Simulation summary

## lead bismuth selenide Pb2Bi2Se5 (#164)
HSE06+D3 results
calculated bandgap: 0.7 eV

## HoSbTe3 (#166)
HSE06 hybrid DFT results
remark: 4f levels left out
calculated bandgap: 1.1 eV

## copper gallium oxide CuGa5O8 (#216)
HSE06 hybrid DFT results
calculated bandgap: 0.3 eV

## TlAsO2 (#9)
rev-vdW-DF2 results
calculated bandgap: 2.3 eV

## Bi7ZrSb24Se48 (#8)
r2SCAN+rVV10 results
calculated bandgap: 0.0 eV

## calcium copper oxide CaCu6O8 (#225)
r2SCAN meta-GGA results
calculated bandgap: 0.0 eV

## ordered Hg0.125Zn1.875SiO4 (#1)
r2SCANh results
calculated bandgap: 3.9 eV

## Ni5Pt6Ge (Immm)
r2SCAN meta-GGA results
calculated bandgap: 0.0 eV

## AgV3O8 (C2/m)
HSE06 hybrid DFT results
calculated bandgap: 1.1 eV

## Ca2BiO2(AsO4) (#36)
r2SCAN0 results
calculated bandgap: 5.6 eV

## actinium indium telluride Ac2InTe (#63)
HSE06 hybrid DFT results
calculated bandgap: 0.0 eV

## calcium zinc zirconium oxide Ca23ZnZr4O32 (#38)
r2SCAN0 results
calculated bandgap: 6.8 eV